First-principles data

crystal	system	functional	remark	result
interstitial H near the interface of amorphous La2O3 on amorphous SiO2	3.0 Å into the amorphous La2O3 from interface 2, bonded to 1 La + 1 O at charge +1, bonded to 3 La at charge -1	HSE06 hybrid DFT	one site in one model; its depth differs with its charge; this method missed its lab check	transition level above valence band of amorphous La2O3 (+1/-1) 3.19 eV; transition level below conduction band of amorphous La2O3 (+1/-1) 1.53 eV; transition level above valence band of amorphous SiO2 (+1/-1) 5.30 eV; transition level below conduction band of amorphous SiO2 (+1/-1) 2.17 eV
an O vacancy with added N near the interface of amorphous La2O3 on amorphous HfO2	0.5 Å into the amorphous HfO2 from interface 1	HISS	one site in one model; includes a wider rearrangement of the stack; the same calculation in HSE06 missed its lab check	transition level above valence band of amorphous La2O3 (+5/+4) 1.63 eV; transition level above valence band of amorphous La2O3 (+4/+3) 2.16 eV; transition level above valence band of amorphous La2O3 (+4/-1) 2.28 eV; transition level above valence band of amorphous La2O3 (+3/+1) 2.29 eV; transition level above valence band of amorphous La2O3 (+1/-1) 2.32 eV